Computed values

Task: estimate the HSE06 ΔSCF on r2SCAN+rVV10 geometries result for a C atom (bonded to 3 H and N; C-N 1.50 Å; one of 4 alike) of intact adsorbed SiH(NMe2)3 on bare AlN(10-10) (coverage 1.08 per nm²) (remark: its lab check passed, but had no case like this; at best metastable, as a reacted form is lower).
Answer: core-level C 1s binding energy (from the vacuum level of the adsorbate-free surface, calibrated to one measured line) 291.45 eV